crystal; theory; bromine-silicon distance in the activated complex (bond being broken) [Å]; transition-state imaginary-mode wavenumber with immobile slab atoms, sign dropped [cm^-1]; net adsorbate charge at the transition state from Bader analysis [e]; zero-point energy correction to the forward activation energy [eV]
SiBr2* → SiBr* + Br* on the Si-terminated Mo5Si3(110) surface; rev-vdW-DF2; 2.74; 96; -0.43; -0.01